According to DD-r2SCAN, a pair made of a Sn substitutional on Hf and a vacancy on the O sublattice (SnHf–VO) in monoclinic HfO2 (P2_1/c, No. 14) (in its lowest form at each charge) (remark: not checked against measurements) has a minimum principal component of the elastic dipole tensor for q = 0 (positive = expansive) of -4.2 eV, a P_2 (q = 0), elastic dipole tensor eigenvalue with P_1 ≤ P_2 ≤ P_3 (positive for expansion) of -0.1 eV and an elastic dipole tensor, max. principal value (q = 0, > 0 for expansion) of 1.9 eV.